ensemble Monte Carlo (on r2SCAN's valleys corrected by HSE06) predicts that Li2Cd3GeTe3Se2S in P1 (bands: hse06, direction: fastest, kelvin: 300, field: 100, length: 50) has a Monte Carlo electron mobility along the field of 170 cm²/Vs. HSE06, on the structure from r2SCAN, of the electrons alone, at long wavelengths gives Sc2SnO4 in Pnma a n_HSE06 of 2.306 and a Δn (HSE06) of 0.198. r2SCAN meta-GGA predicts that the (010) surface of Y4Pt4O13 in Imm2 has a surface energy per unit area of 1.5 J/m². r2SCAN meta-GGA gives LiWSbO6 in R3 a shear elastic modulus of 104 GPa and an E of 243 GPa. r2SCAN+rVV10 gives SbOF2 in C2/c a D_calc of 4.50 g/cc, an energy above the lowest-energy combination of other phases of 260 meV atom⁻¹, an atomization energy per atom of 3.76 eV per atom and a N(E_F) of 0.11 per eV per atom. r2SCAN meta-GGA gives CoMn3N4 in Pm-3m a cell volume per atom of 9 A^3/atom. r2SCAN meta-GGA gives Zr8Tc in R-3 a cell volume per atom of 22 A^3/atom. r2SCAN+rVV10 predicts that AgCuHgGeSe4 in I-4 has a cell volume per atom of 24 A^3/atom. r2SCAN+rVV10 gives BaGe2Te5 in R32 a total magnetic moment per atom of 0.0 μ_B/atom. r2SCAN meta-GGA predicts that Pr2MgNiO6 in P31c has a bulk elastic modulus of 105 GPa. r2SCAN meta-GGA predicts that Gd2CuTiO6 in P21/m has a shear elastic modulus of 77 GPa and an E of 200 GPa. r2SCAN meta-GGA predicts that Be2Si5N8 in P2_1/m has a D_calc of 3.26 g/cc, an energy above the lowest-energy combination of other phases of 80 meV atom⁻¹ and an atomization energy per atom of 5.88 eV per atom.